Q: What does PBE+D3(BJ) give for tetragonal ordered InP0.5As0.5 (space group P-4m2) (biaxial ε_∥ = -0.5%, (001) plane)?
A: The E(ε) − E(0) is 0.357 meV per atom and the mean biaxial stress (tension positive) is -0.401 GPa.

Task: estimate the rev-vdW-DF2 result for SnGe4SSe4 (space group C2/m) (+0.5% biaxial strain in the (001) plane).
Answer: E(ε) − E(0) 0.392 meV per atom and mean biaxial stress (tension positive) 0.542 GPa

Task: estimate the DFT (PBEsol) result for α-Si3N4 (space group P31c) (+0.5% biaxial strain in the (0001) plane).
Answer: E(ε) − E(0) 0.712 meV per atom and mean biaxial stress (tension positive) 2.360 GPa

Task: estimate the PET-OMat-S (machine-learned potential) result for trigonal SiC (space group P3m1) (biaxial ε_∥ = -0.75%, (0001) plane).
Answer: E(ε) − E(0) 2.161 meV per atom and mean biaxial stress (tension positive) -4.475 GPa

Q: What does DFT (PBEsol) give for a two-dimensional crystal of ordered WS1.5Se0.5 (ε = +1.5% along the shortest lattice translation, zero transverse strain)?
A: The E(ε) − E(0) is 2.786 meV per atom and the 2D uniaxial stress σ (positive in tension) is 2.095 N/m.

Q: What does DFT (PBEsol) give for HfZr2TiO8 (space group P-42m) (-0.75% uniaxial strain along [001])?
A: The E(ε) − E(0) is 0.692 meV per atom and the σ_uniaxial (tensile > 0) is -2.517 GPa.

Task: estimate the GFN1-xTB (tight binding) result for WS2 (space group P63/mmc) (+1% biaxial strain in the (0001) plane).
Answer: E(ε) − E(0) 2.480 meV per atom and mean biaxial stress (tension positive) 2.295 GPa

Task: estimate the DFT (PBE) result for tetragonal GeHf5N8 (space group I-4) (biaxial ε_∥ = -1%, (001) plane).
Answer: E(ε) − E(0) 2.201 meV per atom and mean biaxial stress (tension positive) -2.355 GPa